α-cristobalite SiO2(101) surface with 4.9 single silanol groups per nm², C atom (in C2H6GaO; bonded to 3 H and C) of the adsorbed product of the step O-GaEt2* + H2O → O-GaEt(OH)* + C2H6 (earlier: GaEt3 binds at O-H and loses Et as C2H6), adsorbate coverage of 0.61 per nm²
functional: r2SCAN+rVV10
remark: the product may have lower forms
carbon–hydrogen bond length: 1.09 angstrom
carbon–carbon bond length: 1.53 angstrom
height h above the top non-H atom of the adsorbate-free slab: 1.7 angstrom